| Compound | Symmetry | Theory | Shear modulus [GPa] | Young's modulus [GPa] |
|---|---|---|---|---|
| TiRu2Zn2 | I4/mmm | r2SCAN meta-GGA | 63 | 169 |